Simulation summary

Q: What does HSE06 ΔSCF on r²SCAN geometries give for an O atom (neighbours Ga at 1.88 Å (which has 4 O), Ga at 1.97 Å (5 O), In at 2.24 Å (5 O), In at 2.55 Å (6 O)) in a-InGaZnO₄ cooled at a rate of 270 × 10¹² K/s (non-defective cell, melt-quench realization 3) (remark: not checked against measurements; a learned potential made the glass)?
A: The core-level O 1s binding-energy shift (relative to its element's mean in the defect-free film) is 0.21 eV.